First-principles data

When CaMnNiP2 (I-4m2) is calculated with DFT (r2SCAN), the net magnetization is 0.68 μB/atom.

We ran r²SCAN+U+rVV10 on LiBiMnBr6 (P-31c) and found that its energy above hull (E_hull) is 21 meV atom⁻¹, its D_calc is 4.86 g/cm^3 and its formation energy per atom including spin-orbit coupling is -1.102 eV per atom.

When LaAuGa3 (I-4m2, no. 119) is calculated with DFT (r2SCAN), the optical absorption per unit volume of a small spherical particle in water between 400 and 700 nm is 12 μm²/μm³ and the optical absorption per unit volume of a small spherical particle in water between 700 and 1350 nm is 4.6 μm²/μm³.

We ran DFT (r2SCAN) on Y2ScHfN4 (P2/m) and found that its density of states at the Fermi level with spin-orbit coupling is 0.14 per eV per atom and its E_coh with spin-orbit coupling is 6.70 eV per atom.

We ran r²SCAN+rVV10 on SnNbTe2 (P-6m2, no. 187) and found that its average Bader volume of Sn is 33.8 Å^3, its average Bader volume of Nb is 15.8 Å^3 and its average Bader volume of Te is 31.5 Å^3.

When Ti5VC6 (C2/m) is calculated with DFT (r2SCAN), the Ti 3d partial density of states at the Fermi level per eV per Ti atom is 0.23, the V 3d partial density of states at the Fermi level per eV per V atom is 0.66 and the C 2p partial density of states at the Fermi level per eV per C atom is 0.14.

When K2Mg2Se2S (C2/m, no. 12) is calculated with hybrid DFT (HSE06), the calculated smallest direct gap is 3.55 eV and the calculated band gap with SOC is 3.50 eV.

When K3Ce3ZrS8 (R-3m, no. 166) is calculated with r²SCAN+rVV10, the me* (∥ ab) is 0.76 m_e and the electron effective mass along [001] is 1.9 m_e.